First-principles data

Bi8Sc7Ir(BO3)16 [R-3] by r2SCAN → G-modulus 63 GPa, elastic modulus 167 GPa
MgBe19S20 [Cc] by r2SCAN → formation energy from the elements -1.16 eV/atom